Computed values

Task: estimate the TM result for Co replacing Ni in Hf2TiNi4Si4 (space group No. 71) (1 in 12) (remark: doubtful: it includes the strain energy of another functional's geometry).
Answer: substitution energy 0.11 eV

Task: estimate the PET-MAD-S 1.6 (machine-learned potential) result for Br substituting for Te (5-fold site) in La4Te7 (space group Cmm2) (1 in 21).
Answer: substitution energy -0.75 eV

Task: estimate the r2SCAN+rVV10 result for Li substituting for Na in NaNiSO4F (space group C2/c) (1 in 4) (remark: not the ground state; doubtful: it includes the strain energy of another functional's geometry).
Answer: substitution energy 0.06 eV

Q: What does r2SCAN give for Li replacing Mg (site 2 of 3) in Mg3Cd3SSe5 (space group No. 8) (1 in 9)?
A: The substitution energy is 1.82 eV.

Q: What does PBEsol give for Sn replacing In (next to 4 Ca, 2 Ga and 6 In) in Ca2In5Ga (space group No. 139) (1 in 20)?
A: The substitution energy is -0.17 eV.

Q: What does r2SCAN+rVV10 give for P replacing Te (6-fold site) in hexagonal Sb2Te (space group No. 164) (1 in 12) (remark: doubtful: it includes the strain energy of another functional's geometry)?
A: The substitution energy is 0.70 eV.

Q: What does r2SCAN+SOC give for Ru replacing Si in TaSi2 (space group No. 153) (1 in 18) (remark: doubtful: it includes the strain energy of another functional's geometry)?
A: The substitution energy is 1.56 eV.

Task: estimate the r2SCAN+rVV10 result for Cs replacing Ba in BaCu2O2 (space group No. 141) (1 in 6).
Answer: substitution energy 2.97 eV

Q: What does HSE06+D3(BJ) give for N replacing Se (next to 2 Pd and 1 Sn) in PdSnSe4 (space group No. 12) (1 in 24)?
A: The substitution energy is 3.77 eV.

Task: estimate the PBEsol result for Ge replacing Sn in MgTl2SnS4 (space group No. 121) (1 in 4).
Answer: substitution energy -0.02 eV

Task: estimate the PET-OMat-S (machine-learned potential) result for Nb substituting for Ge in chalcopyrite CdGeP2 (space group I-42d) (1 in 8).
Answer: substitution energy 0.19 eV

Q: What does r2SCAN give for Cd replacing Au in Ba2Au (space group No. 164) (1 in 9)?
A: The substitution energy is 1.50 eV.

Q: What does r2SCAN give for Cu replacing Ag (next to 12 Ag) in NiAg7 (space group No. 225) (1 in 28)?
A: The substitution energy is 0.27 eV.

Task: estimate the HSE06 result for N replacing O (next to 2 Zr) in Ba3Zr2TaO9 (space group No. 164) (1 in 18) (remark: doubtful: it includes the strain energy of another functional's geometry).
Answer: substitution energy 2.63 eV

Q: What does PET-OMat-S (machine-learned potential) give for Al replacing Si (next to 4 Si) in GeSi2 (space group No. 53) (1 in 16)?
A: The substitution energy is 0.56 eV.

Task: estimate the PBEsol result for In replacing Ge (site 1 of 3) in Ti5Pt3Ni2Ge5 (space group No. 5) (1 in 10).
Answer: substitution energy 1.52 eV

Task: estimate the r2SCAN result for Mo replacing Nb (site 3 of 4) in Nb4IrPd3Si4 (space group No. 6) (1 in 8).
Answer: substitution energy 1.04 eV

Task: estimate the PBEsol result for Te replacing S (site 2 of 3) in V5S8 (space group No. 12) (1 in 16).
Answer: substitution energy 1.27 eV

Task: estimate the PET-OMat-S (machine-learned potential) result for Si replacing Ga (site 1 of 3) in FeGa (space group No. 166) (1 in 13).
Answer: substitution energy -0.82 eV

Task: estimate the PBEsol result for Al replacing C (next to 2 Ge and 2 Sn) in SnGe5C2 (space group No. 8) (1 in 8) (remark: doubtful: it relaxed to a cell whose proportions differ from the given one's by over 8%).
Answer: substitution energy -0.04 eV

Task: estimate the r2SCAN+rVV10 result for Al replacing Ga in D03 Fe3Ga (1 in 8).
Answer: substitution energy -0.31 eV

Q: What does r2SCAN give for Ga replacing Si in Sr5Ge2Si (space group No. 140) (1 in 4)?
A: The substitution energy is 0.39 eV.

Task: estimate the PBEsol result for Ni substituting for Pt in PtAu2 (space group I4/mmm) (1 in 9).
Answer: substitution energy 0.15 eV

Q: What does OFR2 give for Hf replacing W in TaWMo3N5 (space group No. 156) (1 in 4) (remark: doubtful: it includes the strain energy of another functional's geometry)?
A: The substitution energy is -3.60 eV.

Task: estimate the r2SCAN result for Pd replacing Cu (site 4 of 4) in Ag3Cu2 (space group No. 99) (1 in 16).
Answer: substitution energy -0.53 eV

Q: What does HSE06 give for Bi replacing Al (next to 6 Al and 8 Ru) in Ru2Al3 (space group No. 139) (1 in 15) (remark: doubtful: it includes the strain energy of another functional's geometry)?
A: The substitution energy is 2.68 eV.

Q: What does rVV10 give for Zr replacing Sc in ScBr2I (space group No. 12) (1 in 8)?
A: The substitution energy is 1.71 eV.

Task: estimate the PET-OMat-S (machine-learned potential) result for I substituting for Se (site 2 of 5) in Hf5S3Se5Te2 (space group P3m1) (1 in 15) (remark: doubtful: it includes the strain energy of another functional's geometry).
Answer: substitution energy 0.62 eV

Task: estimate the PBEsol result for Ga replacing Al in WFe2Al (space group No. 123) (1 in 8).
Answer: substitution energy 0.61 eV

Q: What does r2SCAN give for Sb replacing Sn in Pd3Sn2S2 (space group No. 199) (1 in 8) (remark: doubtful: the cells may differ in a second way, such as a distortion that only some of them made, so their differences needn't come from the stated change)?
A: The substitution energy is 0.14 eV.

Q: What does PET-OMAD-S (machine-learned potential) give for Cd replacing Ga (site 2 of 3) in Zr2RuGa8 (space group No. 123) (1 in 32)?
A: The substitution energy is 0.28 eV.

Task: estimate the r2SCAN result for Sb replacing Te in K2HgTe2 (space group No. 72) (1 in 12).
Answer: substitution energy 1.65 eV